First-principles data

According to hybrid DFT (HSE06), Ti2PdN [R3m, no. 160] has a theoretical E_g of 0.0 eV.
At the hybrid DFT (HSE06) level, RuAgZnSn [F-43m, no. 216] shows an electronic density of states near the Fermi level (within about 0.2 eV) of 0.463 states/eV per atom and a mean magnitude of the group velocity on the Fermi surface of 7.088 10⁵ m/s.
At the LAK level, CoNi2Ge3 [P4/mmm, no. 123] shows a net spin moment of 0.2 μB/atom.
At the DFT (r2SCAN) level, SrPb2F6 [Immm, no. 71] shows a theoretical E_g (direct) of 5.281 eV.
According to hybrid DFT (HSE06), VZr2CN2 [Imm2, no. 44] has a formation energy per atom of -1.3 eV/atom.
According to DFT (r2SCAN), Be3Zn3S4Te2 [P3m1] has an electron effective mass of 0.24 m_0.
At the DFT-PBEsol level, Al4Si4As3P [Cm] shows a theoretical Vickers hardness (H_v, empirical model) of 6.942 GPa, a polycrystalline longitudinal elastic wave velocity v_l of 6.797 km s⁻¹, a S-wave velocity of the polycrystalline material of 3.881 km s⁻¹ and a Debye temperature from elastic constants of 461.2 K.
At the hybrid DFT (HSE06) level, BaNaN [I4mm, no. 107] shows a theoretical E_g of 1.0 eV.